Calculated properties

We ran PBEsol on ordered CdSe$_{0.5}$Te$_{0.5}$ (P$\bar{6}$m2, no. 187) (at 3 gigapascals) and found that its density of states within about 0.2 eV of the Fermi level is 0.131 states/eV per atom.
When layered perovskite Sr$_{2}$VO$_{4}$ ((110) biaxial strain, ε = +1.5%) is calculated with r²SCAN, the density of states within about 0.2 eV of the Fermi level is 0.273 states/eV per atom, the spin polarisation near the Fermi level is 98.24 %, the largest spin moment on one atom is 1.005 μB, the energy relative to the unstrained cell is 4.768 meV/atom and the mean in-plane stress, positive in tension is 3.981 GPa.